trigonal Hf₂O (P3̄m1, no. 164); WC; average DOS within approximately ±0.2 eV of the Fermi level 0.245 states/eV per atom; average band velocity magnitude at EF 6.438 10⁵ m/s
tetragonal ordered NbW₀.₅Mo₀.₅ (P4/mmm, no. 123); DFT (PBEsol); mean atomic volume 16.4 Å3/atom
rhombohedral Mg₄Li₃Ge (R3̄m, no. 166); PET-MAD-S 1.6 (machine-learned potential); formation enthalpy -0.10 eV per atom
tetragonal AuBGeS₄ (I4̄, no. 82); DFT (PBEsol); bulk elastic modulus 63 GPa
hexagonal WNi₇ (P6̄m2, no. 187); MACE-MPA-0 (machine-learned potential); G_VRH 88.00 GPa; polycrystalline Young's modulus (Hill) 233.5 GPa; single-crystal elastic constant C11 356.9 GPa; single-crystal elastic constant C12 176.2 GPa; single-crystal elastic constant C13 139.9 GPa; single-crystal elastic constant C33 394.9 GPa
monoclinic ordered MoZr₀.₅Ti₀.₅Si₂ (Pm, no. 6); PET-OMAD-S (machine-learned potential); bulk elastic modulus 176 GPa
trigonal Ba₃As₂S₈ (P3̄m1, no. 164), +1.5% biaxial (0001) strain at constant perpendicular cell length; DFT (PBEsol); computed direct gap Eg,dir 0.982 eV
monoclinic AuAg₄CuSn₄ (Pm, no. 6), at p = 1 GPa; DFT (PBEsol); longest Sn bond length in the first coordination shell 3.246 Å; ΔV/V0 -1.189 %
cubic YNiZn₄ (F4̄3m, no. 216); DFT (PBEsol); formation enthalpy -0.20 eV per atom
trigonal HfTa₂SiC₄ (P3m1, no. 156); PET-MAD-S 1.6 (machine-learned potential); lowest zone-centre optic mode frequency (negative when imaginary) 74.30 cm⁻¹
orthorhombic Cu₇AuIn (Imm2, no. 44); MACE-MPA-0 (machine-learned potential); mean atomic volume 13.8 Å3/atom
Zn2SiO4-V (Imma), -2.4% biaxial strain in the (100) plane; r2SCAN meta-GGA; harmonic mean of the directional hole effective masses 1.220 mₑ; strain energy 12.09 meV/atom; avg. in-plane stress (+ = tension) -8.269 GPa
Zn3STe2 (C222), -2.25% biaxial strain in the (001) plane; DFT (PBEsol); computed energy band gap 0.30 eV
UPd2Si2 (I4/mmm); LDA+SOC; magnetic moment 0.00 μB per atom
TiMnCoSn (F-43m); DFT (PBEsol); average DOS within approximately ±0.2 eV of the Fermi level 0.306 states/eV per atom; average band velocity magnitude at EF 1.520 10⁵ m/s; G_VRH 104.8 GPa; polycrystalline Young's modulus (Hill) 267.3 GPa; single-crystal elastic constant C11 332.8 GPa; single-crystal elastic constant C12 130.7 GPa
tetragonal MgLa₂CoAu (P4/mmm, no. 123); SCAN; average DOS within approximately ±0.2 eV of the Fermi level 0.571 states/eV per atom
hexagonal molybdenum mononitride (P6₃/mmc, no. 194); r2SCAN meta-GGA; lattice parameter a 2.850 Å; unit-cell edge length c 11.41 Å; mass density 9.103 g/cm3; mean nearest-neighbor separation 2.159 Å; minimum distance from Mo to any other atom 2.140 Å [measured: MoN (hexagonal): density 9.18 g/cm³ (theoretical (full) density)]
tetragonal B₇N₄P₃ (I4̄m2, no. 119); r2SCAN meta-GGA; computed direct gap Eg,dir 1.068 eV
CaCd2S3 (C2/m); DFT (PBEsol); mean bond length between the Cd site and its 6 nearest neighbours 2.713 Å
orthorhombic ZrMoSi (Pnma, no. 62), (001) in-plane biaxial strain of -0.75%; PET-OMat-S (machine-learned potential); strain energy 2.122 meV/atom; avg. in-plane stress (+ = tension) -2.688 GPa
trigonal Mo₃Co₂NiSi₃ (P3m1, no. 156), +2% uniaxial deformation along [11̄00]; HSE06 hybrid DFT; average DOS within approximately ±0.2 eV of the Fermi level 0.391 states/eV per atom; strain energy 1.120 meV/atom; uniaxial tensile stress (negative in compression) 1.633 GPa
orthorhombic GaB₂Sb₃ (Imm2, no. 44); PET-MAD-S 1.6 (machine-learned potential); mean atomic volume 21.1 Å3/atom
hexagonal WPt₅ (P6̄2m, no. 189); PET-OMAD-S (machine-learned potential) (remark: without LO-TO splitting); maximum zone-center phonon frequency (no LO-TO splitting) 187 cm⁻¹
trigonal NaAgBaCoV₂O₈ (P3m1, no. 156); rMS-RPBEl (remark: doubtful: it includes the strain energy of another functional's geometry); formation enthalpy -1.89 eV per atom